Simulation summary

Q: What does r2SCAN give for Sc$_{2}$HfZr$_{6}$ (space group C2/m)?
A: The formation energy is 0.04 eV per atom.

Task: estimate the r2SCAN result for ScNi$_{4}$Sn (space group F$\bar{4}$3m).
Answer: states at the Fermi level 0.72 per eV per atom

Q: What does r2SCAN give for Pd$_{2}$AsSe (space group P2$_{1}$/c)?
A: The plasma frequency is 2.91 eV, the rms Fermi velocity is 3.59 ×10⁵ m/s, the resistivity times mean free path is 22.4 ×10⁻¹⁶ Ω m², the lowest plasma frequency is 2.30 eV, the highest plasma frequency is 3.69 eV and the resistivity times mean free path along best axis is 14.6 ×10⁻¹⁶ Ω m².

Q: What does r2SCAN give for RhCuZn2 (space group I4/mmm)?
A: The field gradient Vzz (Rh) is 4.15 ×10²¹ V/m², the field gradient's asymmetry (Rh) is 0.00, the field gradient Vzz (Cu) is 3.98 ×10²¹ V/m², the field gradient's asymmetry (Cu) is 0.00, the quadrupole coupling size (Cu) is 21.2 MHz and the highest NQR line (Cu) is 10.6 MHz.